Compound & Space group & System & Functional & Result \\
\hline
wurtzite GaN & - & interstitial N paired with a Sc-on-Ga substitution, charge 0, spin 1/2, about C1 symmetry, nucleus: Ga with 4 N at 1.91 to 1.95 Å, 2.54 Å from the atom with the most spin & HSE06 & e²qQ/h for ⁶⁹Ga 30.9 MHz; nuclear quadrupole coupling asymmetry η 0.46; Voronoi atomic spin population ρ 0.029 electrons; s-orbital spin population in the atom's PAW sphere 0.009 electrons; spin-up minus spin-down p occupation in the atom's PAW sphere 0.023 electrons; integrated d spin density inside the atomic PAW sphere 0.010 electrons \\
β-Ga2O3 & C2/m & C on O's site, charge -1, spin 1/2, on the O site with 3 Ga at a mean 1.87 Å, about Cs symmetry, nucleus: Ga with 6 O at 1.94 to 2.12 Å, 3.43 Å from the atom with the most spin & r2SCAN on HSE06 geometries & e²qQ/h for ⁶⁹Ga 13.2 MHz; Voronoi atomic spin population ρ 0.000 electrons \\